DFT results

With HSE06, we obtain for a V_{Ge}-Bi_{Ge} pair in diamond-cubic Ge (at the measured lattice, charge -2, spin 1/2, about Cs symmetry, nucleus: Ge with 3 Ge at 2.44 to 2.45 Å and 1 Bi at 2.73 Å, 4.62 Å from the atom with the most spin, mean of 2 alike) (remark: probably depends on the cell's size; sensitive to the k-mesh) a net spin on the atom (in its Voronoi cell) of 0.022 electrons, a net s spin on the atom (in its PAW sphere) of 0.001 electrons and a net p spin on the atom (in its PAW sphere) of 0.013 electrons. Calculations on a W_{Hf}-Si_{Hf} pair in monoclinic HfO2 (charge +1, spin 1/2, about C1 symmetry, nucleus: Hf with 7 O at 2.07 to 2.24 Å, 3.47 Å from the atom with the most spin) with HSE06 yield a net spin on the atom (in its Voronoi cell) of 0.003 electrons and a net d spin on the atom (in its PAW sphere) of 0.003 electrons. With r2SCAN on HSE06 geometries, we obtain for a V_{O}-La_{Zr} pair in ordered Hf0.5Zr0.5O2 (Pc) (polar orthorhombic phase, Hf and Zr in alternate (001) planes, charge 0, spin 1/2, on the O site with 1 Hf and 2 Zr at a mean 2.11 Å, about C1 symmetry, nucleus: Hf with 7 O at 2.03 to 2.26 Å, 3.51 Å from the atom with the most spin) a net spin on the atom (in its Voronoi cell) of 0.007 electrons. With HSE06, we obtain for Hg on Ge's site in rutile GeO2 (P42/mnm) (charge 0, spin 1, about D2h symmetry, nucleus: Hg with 6 O at 2.06 to 2.08 Å, part of the defect and with the most spin) a net spin on the atom (in its Voronoi cell) of 0.528 electrons, a net s spin on the atom (in its PAW sphere) of -0.039 electrons, a net p spin on the atom (in its PAW sphere) of -0.042 electrons and a net d spin on the atom (in its PAW sphere) of 0.572 electrons. Calculations on the point defect Sc_{La} in hexagonal La2O3 (charge -1, spin 1/2, about Cs symmetry, nucleus: La with 7 O at 2.34 to 2.84 Å, with the most spin) with DD-PBE0 on HSE06 geometries (remark: the cell is far too small for this state) yield a net spin on the atom (in its Voronoi cell) of 0.092 electrons. Calculations on Mn on Ga's site next to Sc on Ga's site in wurtzite GaN (P63mc) (charge +1, spin 3/2, about Cs symmetry, nucleus: Mn with 4 N at 1.85 to 1.96 Å, part of the defect and with the most spin) with HSE06 yield a net spin on the atom (in its Voronoi cell) of 3.070 electrons, a net s spin on the atom (in its PAW sphere) of 0.021 electrons, a net p spin on the atom (in its PAW sphere) of 0.020 electrons and a net d spin on the atom (in its PAW sphere) of 2.982 electrons. With r2SCAN on HSE06 geometries, we obtain for a Ti_{Si}-S_{C} pair in 4H-SiC (P63mc) (4H polytype, charge 0, spin 1, on the quasi-cubic site of C and the quasi-cubic site of Si, about C3v symmetry, nucleus: C with 3 Si at 1.81 to 1.83 Å and 1 Ti at 2.06 Å, 2.06 Å from the atom with the most spin, mean of 3 alike) a net spin on the atom (in its Voronoi cell) of 0.036 electrons. With HSE06, we obtain for an O_{i}-Hf_{Zr} pair in monoclinic ZrO2 (P21/c) (charge +1, spin 1/2, about C1 symmetry, nucleus: Hf with 8 O at 2.04 to 2.81 Å, part of the defect, 2.81 Å from the atom with the most spin) (remark: this charge is never the stable one) a net spin on the atom (in its Voronoi cell) of -0.002 electrons, a net p spin on the atom (in its PAW sphere) of 0.001 electrons and a net d spin on the atom (in its PAW sphere) of -0.004 electrons. Calculations on the point defect Mo_{C} in cubic C (Fd-3m) (charge -1, spin 1/2, about D2d symmetry, nucleus: C with 4 C at 1.52 to 1.55 Å, 3.93 Å from the atom with the most spin, mean of 4 alike) with r2SCAN on HSE06 geometries yield a net spin on the atom (in its Voronoi cell) of 0.005 electrons. With DD-PBE0 on HSE06 geometries, we obtain for W on In's site next to a vacancy of Zn in InGaZnO4 (P2/m) (Ga and Zn ordered in rows, charge 0, spin 1/2, on the In site with 6 O at a mean 2.19 Å, about C1 symmetry, nucleus: W with 7 O at 1.87 to 2.60 Å, part of the defect and with the most spin) (remark: sensitive to the k-mesh) a net spin on the atom (in its Voronoi cell) of 0.755 electrons. With r2SCAN on HSE06 geometries, we obtain for a F_{O}-Be_{Ga} pair in beta-Ga2O3 (charge +1, spin 1/2, on the Ga site with 4 O at a mean 1.84 Å and the O site with 3 Ga at a mean 1.91 Å, about C1 symmetry, nucleus: F with 1 Be at 1.71 Å, part of the defect, 2.63 Å from the atom with the most spin) a net spin on the atom (in its Voronoi cell) of 0.008 electrons. With r2SCAN on HSE06 geometries, we obtain for a La_{Zr}-La_{Zr} pair in zircon (ZrSiO4) (charge -1, spin 1/2, about Cs symmetry, nucleus: La with 8 O at 2.27 to 2.49 Å, part of the defect, 2.39 Å from the atom with the most spin) a net spin on the atom (in its Voronoi cell) of 0.009 electrons. Calculations on the point defect Ti_{Y} in cubic Y2O3 (charge 0, spin 1/2, on the Y site with 6 O at a mean 2.28 Å, about S6 symmetry, nucleus: Y with 6 O at 2.25 to 2.32 Å, 3.46 Å from the atom with the most spin, mean of 6 alike) with HSE06 yield a net spin on the atom (in its Voronoi cell) of 0.001 electrons and a net d spin on the atom (in its PAW sphere) of 0.001 electrons. With DD-PBE0 on HSE06 geometries, we obtain for a Cu_{i}-Sn_{Si} pair in c-Si (charge 0, spin 1/2, about C2v symmetry, nucleus: Si with 4 Si at 2.36 to 2.38 Å and 1 Cu at 2.77 Å, 2.77 Å from the atom with the most spin) (remark: probably depends on the cell's size) a net spin on the atom (in its Voronoi cell) of 0.014 electrons. Calculations on a S_{As}-O_{As} pair in ZB GaAs (charge +1, spin 1/2, about Cs symmetry, nucleus: As with 4 Ga at 2.45 to 2.47 Å, 10.12 Å from the atom with the most spin) with HSE06 (remark: this charge is never the stable one) yield a net spin on the atom (in its Voronoi cell) of 0.004 electrons and a net p spin on the atom (in its PAW sphere) of 0.002 electrons. With DD-PBE0 on HSE06 geometries, we obtain for the point defect Hg_{Al} in wurtzite AlN (P63mc) (charge +1, spin 1, about Cs symmetry, nucleus: Al with 4 N at 1.87 to 1.89 Å, 1.89 Å from the atom with the most spin, mean of 2 alike) a net spin on the atom (in its Voronoi cell) of -0.001 electrons.